With ωB97M-V//ωB97X-D3(BJ), we obtain for gaseous Zr(vinyl)(OMe)2 (name: dimethoxo(vinyl)zirconium) (remark: not checked against measurements; a ground state's spin is unsure) an AEA (anion rearranges) of 0.17 eV.

Calculations on H2S adsorbed on hydroxylated wurtzite ZnO(10-10), with 3.0 terminal OH, 3.0 bridging OH and 3.0 H2O per nm² (coverage 0.75 per nm², intact) with r2SCAN+rVV10 (remark: at best metastable, as a reacted form is lower in r2SCAN+rVV10) yield a q_ads (Bader, net) of 0.01 e and an adsorbate-induced shift of the vacuum level of 0.16 eV.